A neutral vacant Zn site in chalcopyrite ZnGeSb2 (32-atom cell) was studied in DFT-HSE06, where its calculated widest gap near the Fermi level equals 0.436 eV and its calculated gap between filled and empty levels equals 0.000 eV. Within DFT-HSE06, a neutral vacant O site (site 3 of 3) in SnMn4O8 (C2/m) (26-atom cell) (remark: not the ground state) is found to have a calculated widest gap near the Fermi level of 1.610 eV, a calculated gap between filled and empty levels of 1.610 eV, a net spin moment of the cell of 32 μB and a largest spin moment on one atom of 4.373 μB. A Se atom occupying an As lattice site in AlIn4P3As2 (Cm) (1 in 6) was studied in rVV10, where its calculated widest gap near the Fermi level equals 0.232 eV and its calculated gap between filled and empty levels equals 0.000 eV. Within DFT-PBEsol, a neutral vacant O site (2-fold site) in ReCa2LiO6 (C2/m) (40-atom cell) (remark: doubtful: the moment doesn't fit the electron count, so bands are partly filled on this k-mesh) is found to have a calculated widest gap near the Fermi level of 2.014 eV and a calculated gap between filled and empty levels of 0.000 eV. In experiments on undoped CaO (rocksalt, Fm-3m), the band gap is 6.9 eV. A Ge atom occupying an O lattice site in rocksalt CaO (Fm-3m) (12.5% Ge) was studied in DFT-PBEsol (remark: doubtful), where its calculated widest gap near the Fermi level equals 0.786 eV. Within r2SCAN0, a Cu atom occupying an Ag lattice site in TlHg2AgS4 (I-42m) (1 in 4) is found to have a calculated widest gap near the Fermi level of 1.151 eV and a calculated gap between filled and empty levels of 1.151 eV. Within AM05, a Hf atom occupying a Sc lattice site in thortveitite-type Sc2Ge2O7 (C2/m) (1 in 6) is found to have a calculated widest gap near the Fermi level of 4.367 eV and a calculated gap between filled and empty levels of 0.000 eV. Measurements on undoped TaKO3 (perovskite, Pm-3m) find a band gap of 3.5 eV. Within DFT-HSE06, neutral Li at an interstitial site in TaKO3 (R-3) (40-atom cell) is found to have a calculated widest gap near the Fermi level of 5.391 eV and a calculated gap between filled and empty levels of 0.000 eV. Within LC-ωPBE, In4Ta4CO15 (P1) is found to have a calculated widest gap near the Fermi level of 7.874 eV, a calculated gap between filled and empty levels of 7.874 eV and a largest spin moment on one atom of 1.206 μB. Cr substituting for Te (site 5 of 5) in Ga7Te10 (R32) (1 in 20) was studied in DFT-HSE06, where its calculated widest gap near the Fermi level equals 0.760 eV, its calculated gap between filled and empty levels equals 0.760 eV, its net spin moment of the cell equals 4 μB and its largest spin moment on one atom equals 4.159 μB. Within DFT-PBEsol, Ni4ZrHf2Sb4 (I-42m) is found to have a calculated widest gap near the Fermi level of 0.627 eV and a calculated gap between filled and empty levels of 0.627 eV. Sb6S2Se4Te3 (P1) was studied in r2SCAN0, where its calculated widest gap near the Fermi level equals 1.168 eV and its calculated gap between filled and empty levels equals 1.168 eV. A neutral Se interstitial in MgCd2Zn2Se5 (R3m) (40-atom cell) was studied in DD-RSH-CAM, where its calculated widest gap near the Fermi level equals 2.507 eV and its calculated gap between filled and empty levels equals 2.507 eV. Measurements on SnCa2 (PbCl2 type, Pnma) find a band gap of 0.9 eV. cubic SnCa2 (Fm-3m) was studied in GW (G0W0@HSE06), where its calculated widest gap near the Fermi level equals 1.080 eV and its calculated gap between filled and empty levels equals 1.080 eV. Experiment gives undoped NbTe4 (P4/mcc) a band gap of 0 eV (metallic, no gap). Within DFT-HSE06, a Rh atom occupying a Nb lattice site in NbTe4 (C2/c) (1 in 8) (remark: doubtful) is found to have a calculated widest gap near the Fermi level of 0.391 eV and a calculated gap between filled and empty levels of 0.391 eV. A neutral Mg antisite on the Te site in Mg2TeO5 (C2/c) (48-atom cell) was studied in revPBE0, where its calculated widest gap near the Fermi level equals 3.430 eV, its calculated gap between filled and empty levels equals 3.430 eV, its net spin moment of the cell equals 4 μB and its largest spin moment on one atom equals 0.842 μB. Within GW (G0W0@r2SCAN), a neutral Sn interstitial in Mg4SnSiO8 (P3m1) (42-atom cell) is found to have a calculated widest gap near the Fermi level of 4.045 eV and a calculated gap between filled and empty levels of 4.045 eV. Within DFT-HSE06, an Au atom occupying a Cu lattice site in CuPdMgO4 (Imma) (1 in 4) (remark: doubtful: the moment doesn't fit the electron count, so bands are partly filled on this k-mesh) is found to have a calculated widest gap near the Fermi level of 1.699 eV, a calculated gap between filled and empty levels of 0.000 eV, a net spin moment of the cell of 1 μB and a largest spin moment on one atom of 0.746 μB. A neutral vacant O site (next to 1 Bi, 1 In and 1 Ir) in BiIn2IrO8 (Cmmm) (24-atom cell) was studied in r2SCANh (remark: not the ground state; doubtful), where its calculated widest gap near the Fermi level equals 1.010 eV. Within M06-SX, a neutral vacant O site (site 1 of 4) in Al4ZnO7 (C2/c) (48-atom cell) is found to have a calculated widest gap near the Fermi level of 3.651 eV and a calculated gap between filled and empty levels of 3.651 eV. Within DFT-HSE06, Zn2Hg3S5 (Cm) is found to have a calculated widest gap near the Fermi level of 0.870 eV and a calculated gap between filled and empty levels of 0.870 eV. Within DFT-HSE06, CaCs2Cl2I2 (I4/mmm) is found to have a calculated widest gap near the Fermi level of 5.380 eV and a calculated gap between filled and empty levels of 5.380 eV. Within SOGGA11-X, AlFeLa2O6 (I4/m) (remark: not the ground state; doubtful) is found to have a calculated widest gap near the Fermi level of 6.287 eV. Within HISS, a neutral Ga antisite on the Al site in AlGa4InAs6 (Pm) (48-atom cell) is found to have a calculated widest gap near the Fermi level of 1.542 eV and a calculated gap between filled and empty levels of 1.542 eV. Within DFT-PBEsol, a Sb atom occupying a S lattice site in Zn2HgMgS4 (I-42m) (1 in 16) is found to have a calculated widest gap near the Fermi level of 0.543 eV and a calculated gap between filled and empty levels of 0.000 eV. Within DFT-HSE06, Al6InSb7 (R3m) is found to have a calculated widest gap near the Fermi level of 1.484 eV and a calculated gap between filled and empty levels of 1.484 eV. A neutral As antisite on the Cu site in CuBaAsS4 (I-4) (28-atom cell) was studied in SCAN+rVV10, where its calculated widest gap near the Fermi level equals 1.433 eV and its calculated gap between filled and empty levels equals 0.000 eV. A neutral Te-on-Cd antisite in Mg2CdZnTe4 (R3m) (32-atom cell) was studied in TASK, where its calculated widest gap near the Fermi level equals 1.100 eV and its calculated gap between filled and empty levels equals 1.100 eV. Within evGW0@PBEsol, TaGa2SbO8 (Cmmm) is found to have a calculated widest gap near the Fermi level of 3.767 eV and a calculated gap between filled and empty levels of 3.767 eV. Neutral interstitial N in Ac2NOCl (P3m1) (30-atom cell) was studied in DFT-HSE06 (remark: doubtful), where its calculated widest gap near the Fermi level equals 1.380 eV. In the lab, Cd3PCl3 (phase not stated) shows an optical gap of 2.7 eV (UV-visible absorption). Cd3PCl3 (Pm) was studied in B3LYP, where its calculated widest gap near the Fermi level equals 2.160 eV and its calculated gap between filled and empty levels equals 2.160 eV. As measured, undoped BeS (F-43m) has a band gap of 5.5 eV. Within DFT-HSE06, a Si atom occupying a S lattice site in B3 BeS (1 in 27) is found to have a calculated widest gap near the Fermi level of 1.463 eV, a calculated gap between filled and empty levels of 0.000 eV, a net spin moment of the cell of 2 μB and a largest spin moment on one atom of 0.432 μB.